| compound | space group | case | functional | remark | result |
|---|---|---|---|---|---|
| RbAgBr2 | P-3m1 | - | PBE | - | hole mass (harmonic mean over directions) 1.242 m_e |
| Ag4FCl3 | P4/mmm | under biaxial strain of +0.5% in the (110) plane | PBEsol | - | hole mass (harmonic mean over directions) 0.662 m_e; energy relative to the unstrained cell 0.140 meV/atom; mean in-plane stress, positive in tension 0.336 GPa |
| LiBiO3 | R-3c | - | r2SCAN+rVV10 | doubtful | hole mass (harmonic mean over directions) 2.637 m_e |
| Ba2TiPbO6 | Fm-3m | - | PBEsol | doubtful | hole mass (harmonic mean over directions) 1.094 m_e |
| K2CdF2Br2 | P4/mmm | on the lattice of K2CdF2I2 | LDA | - | hole mass (harmonic mean over directions) 1.066 m_e |
| β-quartz SiO2 | - | - | GLLB-SC | doubtful | hole mass (harmonic mean over directions) 5.817 m_e |
| W4Se5Te3 | Cm | - | rev-vdW-DF2 | - | hole mass (harmonic mean over directions) 0.930 m_e |
| CaCO3 | Pnma | -2% uniaxial strain along [001] | PBE | doubtful | hole mass (harmonic mean over directions) 2.886 m_e |